Calculated properties

formula  system  method  remark  r(O–O) [Å]  highest harmonic LVM wavenumber of the defect in a rigid host [cm⁻¹]  mean atoms-in-molecules (AIM) charge of that oxygen [e]
interstitial molecular O2 in amorphous InGaZnO4  charge -1, as a superoxide ion, with O bonded to In at 2.32 Å, In at 2.45 Å, and O bonded to In at 2.32 Å  r2SCAN meta-GGA  a learned potential made the glass  1.323  1163  -0.38